Calculated properties

According to DFT-r2SCAN, trigonal In₆PAs₃Sb₂ (P3m1, no. 156) (remark: metallic, and in good metals electrons carry most of the heat; the lattice part leaves out scattering by electrons, so may be too high) has a lowest optical phonon frequency at Γ (imaginary shown as negative) of 25.59 cm-1, an isotropic average of the lattice thermal conductivity tensor at room temperature of 11.43 W/(m·K), a phonon thermal conductivity κph in the plane normal to c at room temperature of 12.73 W/(m·K) and an average lattice thermal conductivity of the isotopically pure crystal at room temperature of 11.47 W/(m·K).